amorphous-SiO2/β-Ga2O3(001) stack, model's 12 O atoms bonded to one Ga and one Si in the amorphous SiO2 in a stack by PBEsol on HSE06 geometries (remark: atoms' shifts narrowly missed their lab check; one small model of the interface; includes this model's interface dipole) → mean initial-state O 1s binding-energy shift (relative to the mean line inside the β-Ga2O3) -1.02 eV, lowest initial-state O 1s binding-energy shift (relative to the mean line inside the β-Ga2O3) -1.40 eV, highest initial-state O 1s binding-energy shift (relative to the mean line inside the β-Ga2O3) -0.75 eV
amorphous In-Ga-Zn-O (In:Ga:Zn = 4:1:1), 11 O atoms (those within 4 Å of the defect) at an O vacancy (charge +2; the missing O was bonded to 3 In; nearest metals In at 2.3 Å, In at 2.5 Å, In at 2.8 Å, In at 3.0 Å and In at 3.1 Å) by DFT (r2SCAN) (remark: not checked against measurements; a learned potential made the glass; without the cell's charged background, about 0.2 eV higher per unit of positive charge) → site-averaged initial-state O 1s CLBE shift relative to the same sites without the defect 0.30 eV
In-Ga-O in the amorphous phase (In:Ga at. ratio 2:1), 12 non-hydroxyl O atoms (those within 4 Å of the defect) at interstitial H (charge -1; as a hydroxyl; nearest metals Ga at 2.4 Å, In at 2.5 Å, In at 2.6 Å, In at 2.6 Å and In at 2.9 Å) by DFT (r2SCAN) (remark: not checked against measurements; a learned potential made the glass; it may ionize in a larger cell; metals trap two of the electrons, and in HSE06 such forms are almost never as stable as charge +1; without the cell's charged background, about 0.2 eV higher per unit of positive charge) → site-averaged initial-state O 1s CLBE shift relative to the same sites without the defect 0.03 eV
amorphous In-Ga-Zn-O (In:Ga:Zn = 2:3:1), 11 non-hydroxyl O atoms (those within 4 Å of the defect) at interstitial H (charge +1; as a hydroxyl; nearest metals Ga at 2.6 Å, Zn at 2.6 Å, In at 2.7 Å, In at 2.7 Å and In at 2.7 Å) by DFT (r2SCAN) (remark: not checked against measurements; a learned potential made the glass; the structure isn't a minimum in HSE06; includes a lasting rearrangement of the glass; without the cell's charged background, about 0.2 eV higher per unit of positive charge) → site-averaged initial-state O 1s CLBE shift relative to the same sites without the defect -0.15 eV
amorphous Ga-Zn oxide (Ga:Zn = 1:2), 13 O atoms (those within 4 Å of the defect) at an O vacancy holding one H (charge -1; as H on metal; the missing O was bonded to 1 Ga and 3 Zn; nearest metals Zn at 1.7 Å, Ga at 1.9 Å, Zn at 1.9 Å, Zn at 2.0 Å and Zn at 3.5 Å) by DFT (r2SCAN) (remark: not checked against measurements; a learned potential made the glass; it may ionize in a larger cell; metals trap two of the electrons, and in HSE06 such forms are almost never as stable as charge +1; without the cell's charged background, about 0.2 eV higher per unit of positive charge) → site-averaged initial-state O 1s CLBE shift relative to the same sites without the defect -0.14 eV
amorphous In-Ga-Zn oxide (In:Ga:Zn = 3:2:1), 13 O atoms (those within 4 Å of the defect) at an O vacancy holding one H (charge -1; as H on metal; the missing O was bonded to 2 In and 1 Ga; nearest metals In at 1.9 Å, In at 2.1 Å, Ga at 2.4 Å, Ga at 3.3 Å and Ga at 3.4 Å) by DFT (r2SCAN) (remark: not checked against measurements; a learned potential made the glass; it may ionize in a larger cell; metals trap two of the electrons, and in HSE06 such forms are almost never as stable as charge +1; without the cell's charged background, about 0.2 eV higher per unit of positive charge) → site-averaged initial-state O 1s CLBE shift relative to the same sites without the defect -0.19 eV
In-Zn-O in the amorphous phase (In:Zn at. ratio 1:5), 10 O atoms (those within 4 Å of the defect) at interstitial H (charge -1; as H on metal; nearest metals Zn at 1.6 Å, Zn at 1.6 Å, Zn at 2.6 Å, Zn at 2.7 Å and Zn at 2.9 Å) by DFT (r2SCAN) (remark: not checked against measurements; a learned potential made the glass; the structure isn't a minimum in HSE06; usually not the lowest form at this charge; includes a lasting rearrangement of the glass; without the cell's charged background, about 0.2 eV higher per unit of positive charge) → site-averaged initial-state O 1s CLBE shift relative to the same sites without the defect -0.08 eV
amorphous In-Ga-Zn-O (In:Ga:Zn = 5:1:6), 12 non-hydroxyl O atoms (those within 4 Å of the defect) at interstitial H (charge +1; as a hydroxyl; nearest metals In at 2.6 Å, Zn at 2.7 Å, In at 2.8 Å, In at 2.8 Å and Ga at 2.9 Å) by DFT (r2SCAN) (remark: not checked against measurements; a learned potential made the glass; without the cell's charged background, about 0.2 eV higher per unit of positive charge) → site-averaged initial-state O 1s CLBE shift relative to the same sites without the defect 0.05 eV